Simulation summary

Calculations on rhombohedral Ta₃ScC₄ in R-3m with GGA-PBEsol yield a V/N of 11.2 A^3/atom.
Calculations on monoclinic Ba₅Ti₄O₁₅ in C2/m with HSE yield a calculated smallest direct band-gap energy E_g,dir of 2.95 eV.
Calculations on orthorhombic Ni₂CoTa in Cmcm with r²SCAN yield a D_calc of 12.45 g/cm^3, a cohesive energy E_c of 5.73 eV/atom and a DOS(E_F) of 0.419 per eV per atom.
Calculations on Pt5Ga3 in Pmma with r²SCAN yield a bulk modulus K of 189 GPa.
Calculations on the (011) surface of FeRuAl4 in F222 with r²SCAN yield a workfunction of 4.60 eV.
With r²SCAN, we obtain for monoclinic Mn₅O₈ in C2/m a formation energy of -2.07 eV/atom.
Calculations on trigonal Ca₄Li₄Si₂S₅ in P-3m1 with r²SCAN yield a D_calc of 2.24 g/cm^3, a formation energy with respect to competing phases of 33 meV atom⁻¹ and a cohesive energy E_c of 4.23 eV/atom.
With GGA-PBEsol, we obtain for a neutral N vacancy (V_N) in rhombohedral HfTmN₂ in R-3m (remark: 4f moments left out) a vacancy-induced Δμ_tot of 0.00 μB.
With r²SCAN, we obtain for Tl31Ga(P2O7)8 in P3 (no spin) a V/N of 16.8 A^3/atom.
With r2SCAN+U, we obtain for a neutral O vacancy (V_O) in rhombohedral Ti₆Mg₆BaLi₂O₂₀ in R-3 (O-rich) a formation energy E_f of 5.86 eV.
Calculations on Rb2ScInO4 in P-3m1 with HSE yield a calculated energy band gap of 4.23 eV.
With r²SCAN, we obtain for a (0001) slab of hexagonal Ta₂N in P-31m a workfunction of 4.85 eV.
With r²SCAN, we obtain for monoclinic La₂O₃ in C2/m an elastic shear modulus of 18 GPa and a Young's modulus of 46 GPa.
With r²SCAN, we obtain for orthorhombic Pd₂YBa in Pmmn an elastic shear modulus of 16 GPa and a Young's modulus of 41 GPa.
Calculations on orthorhombic Ca₃CO in Pnma with r2SCAN+rVV10 yield a formation energy of -1.16 eV/atom.
With r2SCAN+D4, we obtain for a (0001) slab of rhombohedral GeSb₂Se₄ in R3m a surface energy σ of 0.15 J/m².
With r²SCAN, we obtain for orthorhombic Sn₂AlAg₅ in Pmm2 a net magnetization of 0.00 μB/atom.
Calculations on triclinic GaFe₄Mn in P-1 with r²SCAN yield a calculated energy band gap of 0.00 eV.
With r²SCAN, we obtain for a (102) slab of triclinic TiGeF₆ in P1 (remark: perhaps lowered by a distortion) a surface energy σ of 0.24 J/m².
Calculations on hexagonal Al₄Sb₃As in P6₃mc with HSE yield a calculated energy band gap of 1.54 eV.
With HSE, we obtain for orthorhombic AlY₃O₆ in Cmc2₁ a formation energy of -3.58 eV/atom.
With HSE, we obtain for AlO(OH) in Cm a calculated smallest direct band-gap energy E_g,dir of 5.27 eV.
With r²SCAN, we obtain for orthorhombic KSiAsTe in Pca2₁ a D_calc of 3.57 g/cm^3, a formation energy with respect to competing phases of 88 meV atom⁻¹ and a cohesive energy E_c of 3.20 eV/atom.
Calculations on orthorhombic Be₃Po₂Te in Cmc2₁ with HSE yield a calculated smallest direct band-gap energy E_g,dir of 2.80 eV, a calculated band gap with SOC of 1.85 eV, a D_calc of 6.61 g/cm^3 and a formation energy with respect to competing phases of 8 meV atom⁻¹.